{"compound": "SnHgSeTe", "space_group": "Pm, #6", "method": "LDA", "cell volume per atom [Å³/atom]": 26.3}
{"compound": "Fe2PtNi", "space_group": "R-3m, #166", "method": "PBEsol", "density ρ [g/cc]": 12.29, "mean nearest-neighbor separation [Å]": 2.515, "a [Å]": 2.615, "cell length c [Å]": 25.02, "average Pt-site bond length (12 nearest neighbors) [Å]": 2.642}
{"compound": "Cd2SeSO8", "space_group": "Amm2, #38", "system": "ε_biax = +1.6% in the (001) plane, all other strains zero", "method": "PBE+D3(BJ)", "electron effective mass m* [m_0]": 0.41}
{"compound": "B2 RhFe", "method": "SCAN", "average DOS within approximately ±0.2 eV of the Fermi level [states/eV per atom]": 0.775, "average Fermi velocity [10⁵ m/s]": 3.232, "spin polarization near the Fermi level [%]": -81.36, "max. atomic spin moment m_s [μB]": 3.370, "measured": "ordered moment 3.17 μB (CsCl type, for Fe, ferromagnetic state above 320 K, near-equiatomic)"}
{"compound": "4H-SiC", "system": "(0001) in-plane biaxial strain of -3%", "method": "PBEsol", "strain along the (0001) plane normal [%]": 0.673}
{"compound": "AuAlOSe", "space_group": "P4/nmm, #129", "method": "PBEsol", "E_form [eV/atom]": -1.28}
{"compound": "LaYCr2O6", "space_group": "R3, #146", "system": "under uniaxial strain of -1% in the [0001] direction", "method": "PBE", "max. atomic spin moment m_s [μB]": 2.615, "strain energy [meV per atom]": 4.124, "uniaxial tensile stress (negative in compression) [GPa]": -2.077}
{"compound": "Mg3CuZn2O6", "space_group": "P3m1, #156", "method": "MACE-MPA-0 (machine-learned potential)", "cell volume per atom [Å³/atom]": 12.2}